ωB97M-V/C-PCM//B3LYP-D4 gives the Si–O bond-breaking reaction in HF-assisted aqueous hydrolysis of a low-k organosilicate, modeled by the Si(CH₃)₃-OSiH₃ cluster (3 more waters included explicitly, 1 mol dm⁻³ etchant, proceeds directly with no adduct) (remark: this method missed its lab check) a Gibbs energy barrier at 25 °C (largest rise from the reactants or any minimum reached first) of 118.7 kJ/mol and a log10 of the Eyring rate per bond in s⁻¹ (25 °C, 1 mol/L of etchant) of -8.0.